First-principles data

Compound; Space group; Case; Functional; Remark; Result
GeH4 adsorbed on hydroxylated β-Ga2O3(010), with 5.8 terminal OH and 5.8 bridging OH per nm²; -; coverage 0.73 per nm², intact; r2SCAN+rVV10; -; "deformation energy of the surface 0.01 eV; deformation energy of the adsorbate 0.00 eV; interaction energy of the deformed adsorbate and surface -0.36 eV; nonlocal dispersion term of the adsorption energy -0.20 eV; zero-point energy change on adsorption 0.04 eV; highest harmonic wavenumber of the adsorbate 2195 cm-1"
amorphous indium zinc oxide with an atomic In:Zn ratio of 2:1; -; "H atom (neighbours Zn at 1.74 Å (which has 4 O), In at 2.15 Å (4 O), In at 2.21 Å (4 O); nearest O at 2.53 and 2.56 Å) at an O vacancy holding one H (charge +1; as H on metal; the missing O was bonded to 4 In and 1 Zn; nearest metals Zn at 2.1 Å, In at 2.3 Å, In at 2.3 Å, In at 2.5 Å and In at 2.7 Å)"; r2SCAN; "such values missed their lab check, which had only other elements; a learned potential made the glass"; "quadrupole coupling C_Q of ²H 0.022 MHz; field-gradient asymmetry η 0.64"
the reaction Al(CH3CH(CH2)CH3)2(hfac)* → Al(CH3CH(CH2)CH3)(hfac)* + CH3CH(CH2)CH3* on Al/Cu-terminated η2-CuAl(001) (axes b < c < a); -; hfac: hexafluoroacetylacetonate; RPBE//rev-vdW-DF2; this method puts whole depositions too far uphill; reaction energy (each species adsorbed separately) -0.90 eV
H loss from adsorbed CH₃CH₂OH to give CH₃CHOH* and H* on Mo(110) after preadsorption of 2.3 C5H5 per nm²; -; supercell area of 1.75 nm²; RPBE//rev-vdW-DF2; the clean surface's cell may differ in width; energy of the transition state less that on the clean surface, both relative to the gas 0.70 eV
trigonal YOF; -; substitutional Er on the Y site (ErY); r2SCAN; "this charge state isn't settled; may be far off, from a poor partition"; Bader charge of the Er atom (defect charge +2) 2.28 e
beta-ZrF₄ (1̄11); -; reaction Zr* + 4 F* + 4 HBr(g) → Zr vacancy + ZrBr4(g) + 4 HF(g) at a top Zr atom (originally bonded to 6 F), 1.80 nm² supercell; r2SCAN+rVV10; this method missed its lab check on which materials etch; overall reaction energy per atom removed 3.44 eV
β-Si₃N₄(0001) slab terminated by 6.0 NH₂ and 6.0 NH per square nanometer of surface; -; "Ti atom (in a molecule with no bond to the surface; bonded to 4 N) of intact adsorbed Ti(NMe2)4, θ = 0.67 nm⁻²"; PBEsol ΔSCF on r2SCAN+rVV10 geometries; "its lab check passed, but had no case like this; its calibration, in a metal, may not carry over; less sure for a transition metal in a compound"; core-level Ti 2p3/2 binding energy (from the vacuum level of the adsorbate-free surface, calibrated to one measured line) 459.69 eV
Ta₂Si; I4/mcm; free-standing [001] NW (diameter 0.49 nm), Ta₄Si₂ per period, 6 atoms in total; r2SCAN; magnetic here, unlike the bulk, perhaps spuriously; "mean change in bond length on relaxing from the ideal cut -2.1 %; largest distance between nuclei across the wire 3.3 Å"
Ti₂AlC; P6₃/mmc; Li diffusion by exchange with a vacancy, on the Al sublattice, in a pair with one Al vacancy; optB86b-vdW on r2SCAN geometries; "not checked against measurements; a structure wasn't relaxed in its final electronic state; activation energies built on it missed their lab check"; "migration barrier (within the (001) plane) 0.75 eV; top of the highest hop in which the guest moves (above the lowest guest-vacancy pair) 0.45 eV"
clean Ta(110); -; "reaction Me* → CH2* + H* (ligand's decomposition on a metal; following CH4 → Me* + H), 1.23 nm² supercell"; transition-state theory on rev-vdW-DF2//r2SCAN+rVV10; -; "log10 of the rate constant of crossing the barrier in s⁻¹ (100 °C) 8.8; log10 of the rate constant of crossing the barrier in s⁻¹ (200 °C) 9.6; log10 of the rate constant of crossing the barrier in s⁻¹ (300 °C) 10.1; log10 of the rate constant of crossing the barrier in s⁻¹ (400 °C) 10.5"
bare amorphous InGaZnO4; -; one impact of a neutral 35 eV Ar atom, incident along the normal, on a line that passes 0.86 Å from O 2.0 Å below the top and 1.02 Å from Zn 2.0 Å below the top, slab at 0 K, depths below the host's highest atom, negative above it; r2SCAN molecular dynamics; "one trajectory, not a mean; a learned potential made the glass"; "kinetic energy of the projectile (at 1 fs) 35.04 eV; kinetic energy of the projectile (at 6 fs) 35.06 eV; kinetic energy of the projectile (at 11 fs) 34.78 eV; kinetic energy of the projectile (at 16.1 fs) 32.06 eV; kinetic energy of the projectile (at 21.7 fs) 17.86 eV; kinetic energy of the projectile (at 24.7 fs) 8.06 eV"
SiC; F4̄3m; fully relaxed (001)[110] shear deformation; RPBE; -; "true shear stress (at 1.4% shear strain) 3.30 GPa; true shear stress (at 3.5% shear strain) 8.21 GPa; true shear stress (at 7% shear strain) 16.2 GPa; true shear stress (at 10.5% shear strain) 23.7 GPa; true shear stress (at 14% shear strain) 30.5 GPa; true shear stress (at 17.5% shear strain) 36.4 GPa"
clean Al(111); -; N atom (bonded to 3 Al of the surface) of reacted NO (split into N (on Al) and O (on Al)), θ = 0.91 nm⁻²; r2SCAN ΔSCF on r2SCAN+rVV10 geometries; "not checked against measurements; other products may be lower"; "core-level N 1s binding-energy shift (relative to N bonded to 3 H in gaseous NH3, after adding the adsorbate-free surface's work function) -5.93 eV; initial-state part of the N 1s shift (relative to N bonded to 3 H in gaseous NH3, after adding the adsorbate-free surface's work function) -0.67 eV; final-state (screening) part of the N 1s shift (relative to N bonded to 3 H in gaseous NH3, after adding the adsorbate-free surface's work function) -5.26 eV"
pristine Si(001)(2×1); -; "band of the antisymmetric Si-C stretch of C bonded to four Si (the higher in wavenumber of 2 such; one mode per cell) at the reacting site after the step Si2H6(g) → Si2H5* + H* (at the two atoms of one dimer (bare Si and bare C)), 2.4 nm² surface cell"; PBEsol; "not checked against measurements; the product may have lower forms; less sure, as it couples to atoms that were held; rough, from few k-points"; infrared intensity (per cell, summed over both in-plane directions) 350 km/mol
CaTiO₃-based perovskite alloy with 4 La on the Ca sublattice and 4 Sc on the Ti sublattice per 8 formula units; -; one SQS realization, zero-stress geometry, s.g. P1; r2SCAN+rVV10; not checked against measurements; "effective coordination number of La 7.4; largest displacement of La from its ideal site 0.25 Å; mean bond length of Ti 1.958 Å; shortest bond of Ti 1.885 Å; effective coordination number of Ti 5.7; largest displacement of Ti from its ideal site 0.13 Å"
shorted metal-ferroelectric-metal structure of Pca2_1 Hf₀.₅Zr₀.₅O₂(001) with W(110) as top and bottom electrodes; -; 8 cation planes thick, ordered alloy, bcc W strained to fit the film, abrupt single-domain model, polarization counted from cubic fluorite, with 1/2 O added and 1/2 H added for each outermost cation at its top interface, at the top electrode; LDA on r2SCAN+rVV10 geometries; "the same calculation in r2SCAN+rVV10 missed its lab check; includes any change in the interface's bonding"; change in the electron barrier on polarization switching (pointing away from the electrode minus toward it) -0.11 eV
GaN(0001), with NH2 on three in four of the top Ga atoms and NH3 on the rest; -; "O atom (in CHO2, which has no bond to the surface; bonded to C; accepting 2 H bonds from N; one of 2 alike) of reacted HCOOH (split into CHO2 (with no bond to the surface) and H (on N)), coverage 0.95 per nm²"; r2SCAN ΔSCF on r2SCAN+rVV10 geometries; "not checked against measurements; the slab has an unscreened polarization field; other products may be lower"; "core-level O 1s binding-energy shift (relative to O bonded to C in gaseous HCOOH) -4.08 eV; initial-state part of the O 1s shift (relative to O bonded to C in gaseous HCOOH) -2.23 eV; final-state (screening) part of the O 1s shift (relative to O bonded to C in gaseous HCOOH) -1.85 eV"
In-Ga-Zn oxide (amorphous, 2:3:1 metal atomic ratio); -; O atom (bonded to 2 In and 1 Ga at 1.81 to 2.13 Å), no defects, quench #6; LAK on r2SCAN geometries; "such values missed their lab check; a learned potential made the glass"; quadrupole coupling C_Q of ¹⁷O 4.78 MHz
homogeneous gas-phase protolytic reaction between ZrH₂Cl₂ and H₂ producing ZrH₃Cl and HCl; -; -; PW6B95-D3(BJ)//ωB97X-D3(BJ); the same calculation in ωB97M-V missed its lab check on transition metals' reaction enthalpies; reaction enthalpy at 298 K 210.4 kJ/mol
In-Ga-Zn oxide (amorphous, 1:2:1 metal atomic ratio); -; "Zn atom (bonded to 5 O; 4.00 Å from the defect) at an O vacancy (charge 0; the missing O was bonded to 2 Ga and 2 Zn; nearest metals Ga at 1.3 Å, Zn at 1.8 Å, Zn at 2.0 Å, Ga at 2.4 Å and Ga at 3.2 Å)"; r2SCAN; "such values missed their lab check; a learned potential made the glass; includes a lasting rearrangement of the glass"; "quadrupole coupling C_Q of ⁶⁷Zn 7.9 MHz; field-gradient asymmetry η 0.79"
clean W(110); -; ordered monolayer of the thiol C7H8S (R-SH → RS* + ½ H2, R = benzyl), 4.04 molecules/nm², 2 per cell; rev-vdW-DF2; "this kind of calculation missed its lab check; such tilts were far too large"; mean tilt of the tails from the surface normal 64.5 degrees
α-cristobalite SiO2(101) with 4.9 single silanols per nm²; -; "reaction Al-O-H* + AlMe3 → Al-O-AlMe2* + CH4 (next cycle's ligand exchange; following O-H* + AlMe3 → O-AlMe2* + CH4 and then O-AlMe2* + H2O → O-AlMe(OH)* + CH4 and then O-AlMe(OH)* + H2O → O-Al(OH)2* + CH4; the grafted Al is bonded to one O and one OH of the surface), 1.63 nm² cell"; r2SCAN+rVV10; "the reference surface relaxed to a lower form; the starting fragment isn't quite the equation's"; "highest occupied level of the slab (after the step, with any gaseous product gone, relative to vacuum) -6.58 eV; lowest unoccupied level of the slab (after the step, with any gaseous product gone, relative to vacuum) -1.12 eV; change in the cell's outward dipole (after the step, with any gaseous product gone, from the surface before the step) 0.41 e Å"
2H-WS2; P63/mmc; C on S's site next to a vacancy of W, 2H polytype, at the measured lattice, charge -2, C1 symmetry, local vibrational mode: the highest of 4; r2SCAN; -; isotope shift of the harmonic wavenumber (¹³C in place of ¹²C at the defect's C) -27.3 cm-1
an NbOI2-type monolayer of NbOFCl (Cl and F on alternate bridges, with the metals paired across Cl); -; in a form with the metals paired across the other halogen, from a polar start, on its own relaxed lattice; PBEsol; not checked against measurements; energy relative to the polar form 542.25 meV per 8-atom cell
hydroxylated α-Al2O3(0001), with 5.1 terminal OH and 5.1 bridging OH per nm²; -; "surface O atom (bonded to 3 Al; 2.5 Å below the adsorbate-free surface's top heavy atom) beside intact adsorbed aniline, coverage 0.73 per nm²"; r2SCAN ΔSCF on r2SCAN+rVV10 geometries; "at best metastable, as a reacted form is lower; a bond of the surface opens"; "core-level O 1s binding energy (from the vacuum level of the adsorbate-free surface, calibrated to one measured line) 535.85 eV; core-level O 1s binding-energy shift (relative to the substrate's own line) -0.67 eV; initial-state part of the O 1s shift (relative to the substrate's own line) -1.02 eV; final-state (screening) part of the O 1s shift (relative to the substrate's own line) 0.35 eV"
bare monoclinic HfO2(001); -; "O atom (in HO2; bonded to O, and to Hf of the surface) of reacted H2O2 (split into HO2 (on Hf) and H (on O)), coverage 0.95 per nm²"; HSE06 ΔSCF on r2SCAN+rVV10 geometries; "not checked against measurements; the surface is metastable, as it has a lower form; other products may be lower; less sure, as electrons probably drifted into a level that the hole pulls down"; core-level O 1s binding-energy shift (relative to O bonded to H and O in gaseous H2O2) -2.80 eV
antipolar orthorhombic (Pbca) HfO2 with Sc on 6.25% of the cation sites and H on 3.12% of the anion sites; -; stress-free, one quasi-random Hf30Sc2O62H2 cell; PBEsol; not checked against measurements; "shortest edge of the pseudocubic cell 4.988 Å; middle edge of the pseudocubic cell 5.049 Å; longest edge of the pseudocubic cell 5.209 Å"
cleavage of adsorbed N₂H₄ into 2 surface-bound NH₂ fragments on the (111) surface of iridium already carrying 1.9 acetylacetonate groups per square nanometer; -; 1.61 nm² cell, acac: acetylacetonate; rev-vdW-DF2; -; "N-N distance in the transition state (breaking bond) 1.89 Å; magnitude of the transition state's imaginary frequency (rigid slab) 316 cm-1; net Bader charge on the adsorbate in the transition state 0.05 e; zero-point correction to the forward barrier -0.09 eV"
inward diffusion of N at the Al/Ni-terminated NiAl(110) surface; -; the most weakly bound atom of an adsorbed layer of 5.7 N atoms/nm² (4 per cell), with the others left on the surface, from its most stable site on the surface to that up to 2.15 Å deep; RPBE + harmonic transition-state theory on rescaled rev-vdW-DF2 geometries and vibrations; not checked against measurements; "log10 of the rate constant in s⁻¹ (200 °C) -3.7; log10 of the rate constant in s⁻¹ (300 °C) -0.8; log10 of the rate constant in s⁻¹ (400 °C) 1.3"
gas-phase dissociation Ti(NMe2)3(O2CH) → Ti(NMe2)2(O2CH) + NMe2; -; -; B2GP-PLYP-D3(BJ)//ωB97X-D3(BJ); not checked against measurements; bond dissociation energy at 0 K 3.22 eV
oxygen vacancy in amorphous indium–tin oxide (In:Sn atomic ratio 1:1); -; mean across sites, E_F at CBM, reservoir ½O₂; HSE06 (relaxed in HSE06); "a learned potential made the glass; not checked against measurements"; formation energy (charge +2) 2.23 eV
clean Rh(111); -; "band of the Co-C stretch of C bonded to Co, O and three Rh (mixed with the symmetric Rh-C stretch of C bonded to Co, O and three Rh; the higher in wavenumber of 2 such; one mode per cell) at the reacting site after the step CoCp(CO)2 → Co(C5H5)(CO)* + CO*, 1.0 nm² surface cell"; rev-vdW-DF2; "not checked against measurements; the product may have lower forms"; infrared intensity (per cell, field normal to the surface) 10 km/mol